Calculated properties

r²SCAN gives TaN (P-6m2) (WC-type structure, in uniaxial strain normal to (10-10), lateral lattice held) a σ_true at 1.2% tensile strain of 7.81 GPa, a σ_true at 3% tensile strain of 18.7 GPa, a σ_true at 6% tensile strain of 34.4 GPa, a σ_true at 9% tensile strain of 46.9 GPa, a σ_true at 12% tensile strain of 56.2 GPa and a σ_true at 15% tensile strain of 62.4 GPa. RPBE gives an ordered alloy with Be on 1 of 8 Ga sites in GaN (P63mc) (wurtzite structure, neutral Ga7BeN8 cell of symmetry P3m1, in tension along [0001], other stresses relaxed) a σ_true at 8.4% tensile strain of 20.4 GPa. r²SCAN gives InAs (F-43m) (in tension along [100], other stresses relaxed) a σ_true at 30% tensile strain of 15.3 GPa, a σ_true at 32.5% tensile strain of 15.5 GPa, a σ_true at 35% tensile strain of 15.4 GPa and a σ_true at 37.5% tensile strain of 14.5 GPa. RPBE gives an ordered alloy with boron at a site fraction x = 1/16 on the germanium sublattice of Ge (Fd-3m) (charge-neutral Ge15B cell with F-43m symmetry, under [111] uniaxial tensile stress, remaining stresses zero) a σ_true at 17.5% tensile strain of 10.3 GPa. PBEsol gives an ordered alloy with sulfur at a site fraction x = 1/8 on the arsenic sublattice of GaAs (F-43m) (charge-neutral Ga8As7S cell with F-43m symmetry, under [111] uniaxial tensile stress, remaining stresses zero) a σ_true at 12.8% tensile strain of 9.47 GPa, a σ_true at 13.1% tensile strain of 9.34 GPa, a σ_true at 13.4% tensile strain of 9.25 GPa, a σ_true at 13.8% tensile strain of 9.01 GPa and a σ_true at 15% tensile strain of 8.79 GPa. RPBE gives Ta (Im-3m) (under uniaxial strain perpendicular to (100), in-plane lattice parameters fixed) a σ_true at 1.2% tensile strain of 2.87 GPa, a σ_true at 3% tensile strain of 6.85 GPa, a σ_true at 6% tensile strain of 12.6 GPa, a σ_true at 9% tensile strain of 17.1 GPa, a σ_true at 12% tensile strain of 20.7 GPa and a σ_true at 15% tensile strain of 23.7 GPa. PBEsol gives an ordered alloy with scandium at a site fraction x = 1/8 on the indium sublattice of InP (F-43m) (charge-neutral In7ScP8 cell with F-43m symmetry, under [111] uniaxial tensile stress, remaining stresses zero) a σ_true at 15% tensile strain of 11.7 GPa, a σ_true at 17.5% tensile strain of 12.1 GPa, a σ_true at 18.8% tensile strain of 12.0 GPa and a σ_true at 20% tensile strain of 11.3 GPa. r²SCAN predicts that an ordered alloy with boron at a site fraction x = 1/32 on the silicon sublattice of Si (Fd-3m) (charge-neutral Si31B cell with I-43m symmetry, under [111] uniaxial tensile stress, remaining stresses zero) has a σ_true at 15% tensile strain of 21.0 GPa, a σ_true at 16.2% tensile strain of 21.6 GPa and a σ_true at 16.9% tensile strain of 21.7 GPa. RPBE predicts that MoSi2 (I4/mmm) (structure type C11b, tensile axis [001], superposed hydrostatic tension held at 2 GPa, other stresses relaxed, hydrostatic state taken as zero stress and strain) has a σ_true at 1% tensile strain of 4.21 GPa, a σ_true at 2.5% tensile strain of 9.84 GPa, a σ_true at 5% tensile strain of 17.4 GPa and a σ_true at 7.5% tensile strain of 22.8 GPa. r²SCAN gives GaP (F-43m) (under uniaxial tension along [111], all other stress components relaxed) a σ_true at 15% tensile strain of 16.3 GPa and a σ_true at 17.5% tensile strain of 15.9 GPa. PBEsol gives CoSi2 (Fm-3m) (CaF2-type, uniaxial tensile stress along [111] superimposed on a fixed hydrostatic pressure of 4 GPa, other stresses relaxed, stress and strain measured from the pressurized state) a σ_true at 1% tensile strain of 2.48 GPa, a σ_true at 2.5% tensile strain of 5.95 GPa, a σ_true at 5% tensile strain of 10.6 GPa, a σ_true at 7.5% tensile strain of 13.4 GPa, a σ_true at 8.8% tensile strain of 13.8 GPa and a σ_true at 10% tensile strain of 14.1 GPa. PBEsol gives Mo (Im-3m) (under a constant hydrostatic pressure of 8 GPa, in tension along [111], other stresses relaxed, stress and strain counted from the hydrostatic state) a σ_true at 1% tensile strain of 3.14 GPa, a σ_true at 2.5% tensile strain of 7.29 GPa, a σ_true at 5% tensile strain of 13.0 GPa, a σ_true at 7.5% tensile strain of 18.1 GPa, a σ_true at 10% tensile strain of 22.5 GPa and a σ_true at 12.5% tensile strain of 25.7 GPa. r²SCAN gives TiN (Fm-3m) (under uniaxial tension along [111], all other stress components relaxed) a σ_true at 15% tensile strain of 60.9 GPa. RPBE gives RuAl (Pm-3m) (under a constant hydrostatic pressure of 4 GPa, in tension along [100], other stresses relaxed, stress and strain counted from the hydrostatic state) a σ_true at 15% tensile strain of 22.7 GPa, a σ_true at 16.2% tensile strain of 22.5 GPa and a σ_true at 17.5% tensile strain of 21.5 GPa. r²SCAN gives NiAl (Pm-3m) (under uniaxial strain perpendicular to (100), in-plane lattice parameters fixed) (remark: run without spin, though a magnetic state lies lower at the highest stress; past the first instability in r2SCAN) a σ_true at 57% tensile strain of 35.5 GPa, a σ_true at 60% tensile strain of 35.5 GPa, a σ_true at 63% tensile strain of 35.3 GPa and a σ_true at 66% tensile strain of 34.7 GPa. PBEsol predicts that InSb (F-43m) (under uniaxial tension along [100], all other stress components relaxed) has a σ_true at 1% tensile strain of 0.38 GPa, a σ_true at 2.5% tensile strain of 0.99 GPa, a σ_true at 5% tensile strain of 2.05 GPa, a σ_true at 7.5% tensile strain of 3.16 GPa, a σ_true at 10% tensile strain of 4.25 GPa and a σ_true at 12.5% tensile strain of 5.32 GPa. RPBE gives NiSi (Pnma) (isostructural with MnP, axes chosen so that b < a < c, pulled parallel to [010], only the axial stress nonzero) (remark: not well converged with the k-mesh, so an early peak may not be real) a σ_true at 11.2% tensile strain of 9.79 GPa, a σ_true at 12.5% tensile strain of 10.4 GPa, a σ_true at 15% tensile strain of 11.6 GPa, a σ_true at 17.5% tensile strain of 12.5 GPa, a σ_true at 18.8% tensile strain of 12.4 GPa and a σ_true at 20% tensile strain of 11.6 GPa. PBEsol predicts that SiC (P63mc) (4H polytype, in tension along [2-1-10], other stresses relaxed) has a σ_true at 1% tensile strain of 4.54 GPa, a σ_true at 2.5% tensile strain of 10.9 GPa, a σ_true at 5% tensile strain of 20.5 GPa, a σ_true at 7.5% tensile strain of 28.7 GPa, a σ_true at 10% tensile strain of 35.8 GPa and a σ_true at 12.5% tensile strain of 41.6 GPa. RPBE gives Rh (Fm-3m) (in tension along [100], other stresses relaxed) (remark: past the first instability in r2SCAN) a σ_true at 12.5% tensile strain of 26.5 GPa, a σ_true at 15% tensile strain of 28.3 GPa, a σ_true at 17.5% tensile strain of 29.4 GPa, a σ_true at 20% tensile strain of 30.2 GPa, a σ_true at 22.5% tensile strain of 31.0 GPa and a σ_true at 25% tensile strain of 31.6 GPa. r²SCAN predicts that WSi2 (I4/mmm) (C11b crystal, stretched in the [110] direction, cell otherwise free to relax) (remark: past the first instability in r2SCAN) has a σ_true at 27.5% tensile strain of 42.2 GPa. RPBE predicts that CdTe (F-43m) (under uniaxial tension along [110], all other stress components relaxed) has a σ_true at 30% tensile strain of 4.51 GPa, a σ_true at 32.5% tensile strain of 4.46 GPa and a σ_true at 35% tensile strain of 4.38 GPa. PBEsol gives W (Im-3m) (under uniaxial tension along [110], all other stress components relaxed) (remark: past the first instability in r2SCAN) a σ_true at 22.5% tensile strain of 51.7 GPa, a σ_true at 25% tensile strain of 52.7 GPa, a σ_true at 27.5% tensile strain of 53.2 GPa, a σ_true at 30% tensile strain of 53.3 GPa, a σ_true at 32.5% tensile strain of 52.8 GPa and a σ_true at 35% tensile strain of 51.8 GPa. PBEsol predicts that C (Fd-3m) (under a constant hydrostatic pressure of 8 GPa, in tension along [111], other stresses relaxed, stress and strain counted from the hydrostatic state) has a σ_true at 13.7% tensile strain of 97.2 GPa and a σ_true at 15% tensile strain of 96.2 GPa. RPBE predicts that an ordered alloy with Y on 1 of 2 Al sites in AlN (P63mc) (wurtzite structure, neutral AlYN2 cell of symmetry P3m1, Y fills whole (0001) planes, in tension along [0001], other stresses relaxed) has a σ_true at 1% tensile strain of 1.36 GPa, a σ_true at 2.5% tensile strain of 3.57 GPa, a σ_true at 5% tensile strain of 7.63 GPa, a σ_true at 7.5% tensile strain of 11.8 GPa, a σ_true at 10% tensile strain of 15.8 GPa and a σ_true at 12.5% tensile strain of 19.1 GPa.